DFT results

HSE06-D3(BJ)//r2SCAN+rVV10 gives the reaction O-H* + (O)2Hf(NMe2)2* → (O)3Hf(NMe2)* + HNMe2 (later ligand exchange; following O-H* + Hf(NMe2)4 → O-Hf(NMe2)3* + HNMe2 and then O-H* + O-Hf(NMe2)3* → (O)2Hf(NMe2)2* + HNMe2; the grafted Hf is bonded to three O of the surface) on hydroxylated m-HfO<sub>2</sub>(001), OH_br density = 7.6 nm⁻² (br = bridging) (slab model with a 1.06 nm² lateral cell) (remark: not checked against measurements; may be largely strain) a reaction energy (to the separated products) of 0.80 eV, a reaction energy (to the adsorbed products, before desorption) of -0.39 eV and a desorption energy of the gaseous product of 1.19 eV.
HSE06-D3(BJ)//r2SCAN+rVV10 predicts that the reaction Ru(tmm)(CO)3 → Ru(tmm)(CO)2* + CO (Ru(tmm)(CO)3 = tricarbonyl(trimethylenemethane)ruthenium) at a full inhibitor layer of bis(dimethylamino)dimethylsilane (bound by SiMe2(NMe2)2 + H* → SiC4H12N* + C2H7N; 1.8 per nm²) on a-Al<sub>2</sub>O<sub>3</sub> (7.2 OH/nm²) (1.11 nm² of surface per supercell) (remark: not checked against measurements; one patch of a glass that a learned potential made; the slab has a lower form) has a reaction energy (from the separated reactants to the adsorbed products) of 1.40 eV and a reaction energy (from the separated reactants to the separated products) of 1.50 eV.
optB88-vdW//r2SCAN+rVV10 gives the reaction Hf(NMe2)4 → C8H23HfN4* + H* (by C-H scission; Hf(NMe2)4 = tetrakis(dimethylamido)hafnium) on pristine C54-TiSi<sub>2</sub>(001) (1.57 nm² of surface per supercell) (remark: not checked against measurements; the slab has a lower form) a reaction energy (from the separated reactants to the adsorbed products) of -2.52 eV.
r2SCAN+rVV10 predicts that the reaction MoCl4* → MoCl3* + Cl* (further dissociation; following MoCl5 → MoCl4* + Cl*; the grafted Mo is bonded to four Mo of the surface) on adsorbate-free Mo(110) (slab model with a 1.12 nm² lateral cell) (remark: not checked against measurements) has a reaction energy (to the product, at the best site found) of 0.23 eV.
RPBE//rev-vdW-DF2 gives the reaction CH2OH* → CH2* + OH* on Si-terminated hexagonal MoSi2(10-11) (remark: not checked against measurements; the surface itself rearranges) a reaction energy (each species adsorbed separately) of -1.59 eV.
optB88-vdW//r2SCAN+rVV10 gives the reaction O-H* + HfCp2Cl2 → O-Hf(C5H5)2Cl* + HCl (HfCp2Cl2 = dichlorobis(cyclopentadienyl)hafnium) on hydroxylated monoclinic ZrO2(-111), with 4.5 bridging OH per nm² (1.33 nm² cell) (remark: not checked against measurements) a reaction energy (from the separated reactants to the separated products) of -0.75 eV.
optB88-vdW//rev-vdW-DF2 predicts that the elementary step SiClCH₃* + * → CH₃* + SiCl* on Si-terminated Mo₃Si(110) (remark: not checked against measurements) has a reaction energy (each species adsorbed separately) of 0.29 eV.
r2SCAN+rVV10//rev-vdW-DF2 predicts that the reaction SiHI3* → SiI3* + H* on Si-terminated NbSi2(10-12) (remark: not checked against measurements; an adsorbate has partly split) has a reaction energy (each species adsorbed separately) of -0.30 eV.
RPBE//rev-vdW-DF2 predicts that the reaction C2H4* → 2 CH2* on Sc/Si-terminated ScSi(010) (axes c < a < b) (remark: not checked against measurements; the program warned about an electronic state) has a reaction energy (each species adsorbed separately) of 1.01 eV.
r2SCAN+rVV10 predicts that the reaction Ru(EtCp)2 → C14H17Ru* + H* (by C-H scission; Ru(EtCp)2 = bis(ethylcyclopentadienyl)ruthenium) at a full inhibitor layer of acetic acid (bound by AcOH + OH* → C2H3O2* + H2O; 5.6 per nm²) on Cu<sub>2</sub>O(100) slab with 5.6 bridge-bonded OH per nm² (native Cu oxide model) (1.43 nm² of surface per supercell) (remark: not checked against measurements; other bonds change too) has a reaction energy (from the separated reactants to the adsorbed products) of 1.26 eV.
r2SCAN+rVV10//rev-vdW-DF2 gives the surface reaction Ru(CH₃)Cl₃(ads) + H(ads) → RuCl₃(ads) + CH₄(ads) on Ru(0001) (remark: this method puts whole depositions too far uphill) a reaction energy (each species adsorbed separately) of 0.83 eV.
r2SCAN+rVV10 predicts that the reaction Mo(CO)6 → Mo(CO)5* + CO* at a full inhibitor layer of trimethoxy(propyl)silane (bound by Si(nPr)(OMe)3 → SiC5H13O2* + CH2O* + ½ H2; 2.0 per nm²), less one molecule per cell, on bare tungsten(110) (1.48 nm² of surface per supercell) (remark: not checked against measurements; the reference layer relaxed to a lower form) has a reaction energy (from the separated reactants to the adsorbed products) of -5.20 eV.
optB88-vdW//rev-vdW-DF2 gives Al–Cp bond cleavage in CpAl(N(CH<sub>3</sub>)<sub>2</sub>)2* yielding Al(N(CH<sub>3</sub>)<sub>2</sub>)2* and surface-bound Cp on the Al/Ir termination of IrAl(110) (remark: this method puts whole depositions too far uphill) a reaction energy (each species adsorbed separately) of -0.58 eV.
optB88-vdW//rev-vdW-DF2 predicts that the elementary step cyclo[C(CH<sub>2</sub>CH<sub>3</sub>)(SiH)CHCHCHCH]_ads → cyclo[C(CH<sub>2</sub>CH<sub>3</sub>)(Si)CHCHCHCH]_ads + H_ads at the Si-terminated NiSi<sub>2</sub>(111) surface (remark: not checked against measurements) has a reaction energy (each species adsorbed separately) of 0.11 eV.
optB88-vdW//r2SCAN+rVV10 predicts that the reaction C6H13S* + H2 → HexSH + H* at a full inhibitor layer of hexanethiol (bound by HexSH → C6H13S* + ½ H2; 6.1 per nm²) on bare copper(111) (1.48 nm² of surface per supercell) (remark: r2SCAN+rVV10 missed its lab check on layers' densities and losses) has a reaction energy (from the separated reactants to the adsorbed products) of 0.47 eV, a reaction energy (from the separated reactants to the separated products) of 2.00 eV and a desorption energy of the gaseous product of 1.53 eV.
RPBE//rev-vdW-DF2 gives the reaction Al(C<sub>2</sub>H<sub>5</sub>)I* → AlI* + C<sub>2</sub>H<sub>5</sub>* on Al-terminated γ-TiAl(110) (remark: this method puts whole depositions too far uphill) a reaction energy (each species adsorbed separately) of 0.24 eV.
optB88-vdW//rev-vdW-DF2 gives the reaction SiF2CH3* → CH3* + SiF2* on Si-terminated PtSi(011) (axes b < a < c) (remark: not checked against measurements) a reaction energy (each species adsorbed separately) of -0.22 eV.
RPBE//rev-vdW-DF2 predicts that splitting of CCHCH<sub>2</sub>CHCCCH<sub>2</sub>CO* into co-products CH<sub>2</sub>CCCHCH<sub>2</sub>CHC* and CO* on the (111) face of iridium (remark: not checked against measurements) has a reaction energy (each species adsorbed separately) of -0.62 eV.
HSE06-D3(BJ)//r2SCAN+rVV10 gives the reaction GaCl3(g) → GaCl2* + Cl* (dissociative adsorption; the two halves go to the two atoms of one dimer) at whichever two nearby dimer atoms give the lowest path (bare Si and bare Si) on clean silicon (001) surface with a 2×1 reconstruction (slab model with a 2.36 nm² lateral cell) (remark: not checked against measurements) a reaction energy (from the separated reactants to the product) of -3.06 eV.
RPBE//rev-vdW-DF2 predicts that the reaction Rh(acac)(CO)2* → Rh(CH3C(O)CHC(CH2)O)(CO)2* + H* on Rh(111) (acac: acetylacetonate) (remark: this method puts whole depositions too far uphill) has a reaction energy (each species adsorbed separately) of -0.31 eV.
optB88-vdW//rev-vdW-DF2 predicts that decomposition of adsorbed Si<sub>3</sub>H<sub>8</sub> to adsorbed SiH<sub>3</sub>SiH<sub>2</sub> and adsorbed SiH<sub>3</sub> on Co/Si-terminated CoSi(100) (remark: not checked against measurements; an adsorbate has partly split) has a reaction energy (each species adsorbed separately) of -0.19 eV.
rev-vdW-DF2 gives surface decomposition of CH<sub>2</sub>NH* to CHNH* + H* on the Si termination of TaSi<sub>2</sub>(10-12) (remark: not checked against measurements; the surface itself rearranges) a reaction energy (each species adsorbed separately) of 0.11 eV.
RPBE//rev-vdW-DF2 gives the reaction Ni(tmeda)Cl2* + Si(CH3)3* → Ni(tmeda)Cl* + SiCl(CH3)3* on Ni(111) (tmeda: tetramethylethylenediamine) (remark: this method puts whole depositions too far uphill) a reaction energy (each species adsorbed separately) of -0.78 eV.
r2SCAN+rVV10//rev-vdW-DF2 predicts that the surface reaction RuCl₂(CO)₃(ads) + AlH₃(ads) → RuCl(CO)₃(ads) + AlH₃Cl(ads) on Al-terminated RuAl(100) (remark: this method puts whole depositions too far uphill) has a reaction energy (each species adsorbed separately) of -1.23 eV.